Computed values

Au2SbSe in R-3m, 197Au Mössbauer effect
functional: r2SCAN
quadrupole splitting (Au): -0.24 mm/s
field gradient Vzz (Au): -2.23 ×10²¹ V/m²
field gradient's asymmetry (Au): 0.00

4H-SiC covered by Al2O3
functional: r2SCAN
remark: a learned potential made the glass
insulator density: 3.015 g/cm³
insulator's optical permittivity: 2.713

amorphous TiO2, Ge on Ti's site
functional: HSE06
remark: this method missed its lab check; a learned potential made the glass; only 2 of 6 sites gave a value
standard deviation over sites of the vertical level above valence band (charge -2 to -1): 0.34 eV

LaNb7O19 in P321, electrons
functional: r2SCAN with spin–orbit coupling
Seebeck coefficient at 900 K (doping 1e+18 per cm³): -714 μV/K
Seebeck coefficient at 900 K (doping 1e+19 per cm³): -516 μV/K
Seebeck coefficient at 900 K (doping 1e+20 per cm³): -317 μV/K
Seebeck coefficient at 900 K (doping 1e+21 per cm³): -117 μV/K

C13H11BrO2 in P21
functional: r2SCAN+rVV10 shifted to the HSE06 gap
Abbe number: 7.7

K3P6N11 in P4132, Ba on K's site, site 8c at 0.75 0.75 0.75, in equilibrium with the phases into which the crystal would decompose
functional: r2SCAN with HSE06 band edges
formation energy with Fermi level in mid gap: 0.26 eV

Ba2AgAu in P21/m, 197Au Mössbauer spectrum
functional: r2SCAN
quadrupole splitting (Au): 1.10 mm/s
field gradient Vzz (Au): 10.3 ×10²¹ V/m²
field gradient's asymmetry (Au): 0.21

RhIrPt in I4mm, 193Ir Mössbauer effect
functional: r2SCAN
quadrupole splitting (Ir): 0.11 mm/s
field gradient Vzz (Ir): 0.69 ×10²¹ V/m²
field gradient's asymmetry (Ir): 0.00

Bi2Mg4O9 in P-3c1, W dopant on a Bi site (W(Bi)), at the chemical potentials of the host's decomposition phases
functional: r2SCAN with HSE06 band edges
remark: further charges may be stable
formation energy with Fermi level at valence band top (charge +1): -1.76 eV

Fe4NiIr in P21/m
functional: r2SCAN
field gradient Vzz (Ir): 2.76 ×10²¹ V/m²
field gradient's asymmetry (Ir): 0.46

Mg(0001)/HfC(110) interface
functional: r2SCAN+rVV10
work of separation: 2.83 J/m²
work of adhesion (at most twice the metal's surface energy): 1.33 J/m²
contact angle: 0 degrees

HfMn6Co6 in Immm
functional: r2SCAN with spin–orbit coupling
orbital moments (spins along b, Hf): -0.058 μB
orbital moments (spins along c, Hf): -0.068 μB

WSb2O6 in P-1, Nb dopant on a W site (Nb(W)), most favourable growth environment for this defect, position 2i, (x, y, z) = (0.27, 0.77, -0.0)
functional: r2SCAN with HSE06 band edges
remark: further charges may be stable
formation energy with Fermi level at valence band top (charge 0): 1.44 eV
formation energy with Fermi level at valence band top (charge -1): 1.97 eV

ZrCoRhZn in F-43m
functional: r2SCAN
mean spins by Hirshfeld partitioning (Co): 1.14 μB

Si(110) on a CuAlS2(110) substrate, fit 2
functional: r2SCAN+rVV10
interface dipole: 0.29 eV

TiO(IO3)2 in Cmc21
functional: r2SCAN+rVV10 and r2SCAN
electron polaron mass: 2.5 m_e